Computed values

monoclinic zirconia, Cl_O-Sc_Zr pair, charge +1, spin 1/2, on the O site with 3 Zr at a mean 2.09 Å, about C1 symmetry, nucleus: Cl with 3 O at 2.40 to 2.73 Å, 1 Sc at 2.41 Å and 3 Zr at 2.54 to 3.09 Å, part of the defect, 2.4 Å from the atom with the most spin
functional: DD-PBE0 on HSE06 geometries
remark: this charge is never the stable one; the sign means little, as η is near 1
quadrupole coupling eQVzz/h of ³⁵Cl: -16.2 MHz

hydroxylated α-Al2O3(0001), with 15.3 bridging OH per nm², band of the bend of OH bonded to two Al (mixed with the Si-O stretch of O bonded to two Al and Si; the 2nd highest in wavenumber of 3 such; one mode per cell) at the reacting site before the step O-SiMe3* + AlMe3 → O-AlMe2* + SiMe4 (earlier: SiMe3(NMe2) binds at O-H and loses NMe2 as HNMe2), 1.4 nm² cell
functional: DFT-PBEsol
remark: not checked against measurements; rough, from few k-points
infrared intensity (per cell, summed over both in-plane directions): 350 km/mol

the transition state of the gas-phase protolysis WO(CH3O)2Cl2 + CH3OH → WO(CH3O)3Cl + HCl, singlet path
functional: ωB97X-D3(BJ)
magnitude of the imaginary frequency: 408 cm-1
total Hirshfeld charge on the first reactant's atoms: -0.05 e

reaction ZrCp2Cl* → ZrCp2* + Cl* on Si-terminated ZrSi2(021) (axes c < a < b)
functional: RPBE//rev-vdW-DF2
activation barrier from the adsorbed reactant: 0.81 eV

parallel GaTe bilayer (GaSe prototype) translating from AbbA BccB to AbbA CaaC stacking, stacking sequence read from the bottom up, capital letters denote anions
functional: r2SCAN+rVV10
remark: not checked against measurements
change in the electrostatic potential step (vacuum above minus below): 78.8 mV
switchable 2D polarization (half the magnitude of the change in the vertical dipole per area): 0.349 pC/m
interlayer binding energy: 14.49 meV/Å²
sliding barrier: 17.73 meV per unit cell
sliding barrier per area: 1.240 meV/Å²
2D elastic constant C11 of one layer: 69.0 N/m

3C-silicon carbide [#216], Siᵢ, spin-polarized, total moment 0 μB at charge state +4 and 1 μB at charge state +3
functional: DFT-r2SCAN
remark: depends on the cell's size; such barriers missed their lab check, and real ones can be far lower
Marcus capture barrier (electron capture at charge +4): 0.71 eV
classical capture barrier from the configuration-coordinate curves (hole capture at charge +3): 0.81 eV
Marcus capture barrier (hole capture at charge +3): 1.37 eV

Zn at the Σ13 (510)[001] symmetric tilt grain boundary in fcc Cu, one solute atom per 0.98 nm²
functional: DFT-PBEsol
remark: only its sign in r2SCAN was checked against measurements
Rice-Wang change in the work of separation per solute atom (negative if embrittling) (solute left where the cleavage finds it): -0.05 eV

oxidative addition reaction CoCl₂ + CH₃CH₂I → Co(C₂H₅)Cl₂I in the gas phase
functional: ωB97X-D3(BJ)
remark: spin-contaminated; a ground state's spin is unsure
C-I distance (broken bond, in the product): 3.82 Å
C-I Mayer bond order (broken bond, in the product): 0.00
Co-C distance (new bond in the product): 2.03 Å
Co-C Mayer bond order (new bond in the product): 0.70
Co-I distance (new bond in the product): 2.60 Å
Co-I Mayer bond order (new bond in the product): 0.60

rutile tin dioxide [#136], Os_Sn, spin-polarized, total moment 1 μB at charge state +3 and 0 μB at charge state +2
functional: DFT-r2SCAN
remark: one charge would lose its carrier to a band
mass-weighted displacement ΔQ between the charge states (+3/+2): 1.80 amu^½ Å
largest displacement of an atom between the charge states (+3/+2): 0.07 Å

zinc blende GaN co-doped with 37.5% Zn and 12.5% W on the cation sites, relaxed lattice parameters and positions (zero stress), one Ga₂₄Zn₁₈W₆N₄₈ SQS, no configurational averaging
functional: DFT-r2SCAN
remark: not checked against measurements
lattice constant a: 4.578 Å

β-Si3N4(0001) with 6.0 NH2 and 6.0 NH per nm², band of the rock of NH2 bonded to two Si (one mode per cell) at the reacting site after the step N-MoF5* + NH3 → N-MoF4(NH2)* + HF (earlier: MoF6 binds at N-H and loses F as HF; one surface proton had also moved), 1.5 nm² cell
functional: r2SCAN+rVV10
remark: the product may have lower forms; less sure, as it couples to atoms that were held
share of the named motion in the band: 79 %

wurtzite zinc oxide, N_O-S_O pair, charge 0, spin 1/2, about Cs symmetry, nucleus: Zn with 1 N at 1.97 Å and 3 O at 2.00 Å, 1.97 Å from the atom with the most spin
functional: DFT-HSE06
remark: the isotropic part lacks core polarization
isotropic ⁶⁷Zn hyperfine coupling a: -15.4 MHz
axial ⁶⁷Zn hyperfine coupling b (A∥ = a + 2b): 2.67 MHz

interfacial N dangling bond backed by two Si and one Ga, with H added, in Si₃N₄ on the polar faces of Al₀.₂₅Ga₀.₇₅N, 1.4 Å into the a-Si₃N₄ layer from interface 1 with the (0001) metal face of Al₀.₂₅Ga₀.₇₅N
functional: HISS
remark: one site in one model; a metastable level in HSE06; the glass itself may hold the carrier; a lower structure may be missing; involves a charge at which the stack's own anions bond to each other; the defect moves or rebonds away from this site; the carrier is trapped on other atoms nearby; the same calculation in HSE06 missed its lab check
transition level above valence band of Al0.25Ga0.75N (+2/+1): 0.84 eV

clean (001)-oriented monoclinic HfO₂ surface, surface Hf atom (bonded to 6 O and H; 1.2 Å below the adsorbate-free surface's top heavy atom) beside intact adsorbed Si2H6, surface concentration Γ = 0.95 nm⁻²
functional: HSE06 ΔSCF on r2SCAN+rVV10 geometries
remark: its lab check passed, but had no case like this; the surface is metastable, as it has a lower form; its calibration, in a metal, may not carry over; at best metastable, as a reacted form is lower; a bond of the surface opens; less sure for a transition metal in a compound
core-level Hf 4f7/2 binding energy (from the vacuum level of the adsorbate-free surface, calibrated to one measured line): 22.11 eV

the gas-phase reaction Ir(C5Me5)(CO)2 → Ir(CO)2 + C5Me5
functional: a collision-limit estimate on CCSD(T)//PBE0-D3(BJ)
remark: not checked against measurements; spin-orbit coupling is treated only roughly
log10 of an upper bound on the high-pressure rate constant in s⁻¹ (200 °C): -25.1
log10 of an upper bound on the high-pressure rate constant in s⁻¹ (300 °C): -17.4
log10 of an upper bound on the high-pressure rate constant in s⁻¹ (400 °C): -12.0

wurtzite Ga₀.₆₇Sc₀.₃₃N(0001) film sandwiched between Al-terminated IrAl(001) electrodes under short-circuit conditions, 8 cation layers, cation-ordered alloy with the minority species in zigzag chains, CsCl-structured IrAl strained into lattice match with the film, sharp-interface monodomain model
functional: r2SCAN+rVV10
remark: not checked against measurements
out-of-plane polarization in the film's middle as a share of the bulk's: 105 %